Computed values

CdHg3S4 (P-43m)
functional: Stillinger-Weber (force field)
mean atomic volume: 25.1 A^3/atom

Ag6Au5Ga (C2/m), neutral vacancy on the Au sublattice (next to 6 Ag and 6 Au), 36-atom cell, from the pure elements
functional: HSE06
remark: doubtful: it includes the strain energy of another functional's geometry
defect formation energy: 0.86 eV

Al2CuPSe2 (F222)
functional: r2SCAN
remark: doubtful
electron band mass: 0.50 m_e

CoFe4Mn2 (11-20) (R3m), 6.1 Å film
functional: r2SCAN+rVV10
work function: 3.90 eV

In2SeTe (P-3m1)
functional: GW (G0W0 from r2SCAN)
theoretical bandgap energy: 1.14 eV

Ag3Au2Mg2 (100) (C2/m), 8.8 Å film
functional: r2SCAN
work function: 3.57 eV

Au5Hf (110) (C2/m), 14.4 Å film
functional: TM
remark: doubtful: it includes the strain energy of another functional's geometry
surface energy γ: 1.76 J/m^2

Co8V (I4/mmm)
functional: LDA
remark: doubtful
DOS near E_F (about ±0.4 eV): 1.364 states/eV per atom
spin polarisation of the electronic states near the Fermi level: -43.54 %
largest on-site spin moment: 1.288 μ_B